Within hybrid DFT (HSE06), Ba4Si2N4Br2ICl (P1) is found to have a calculated Eg (direct) of 3.831 eV.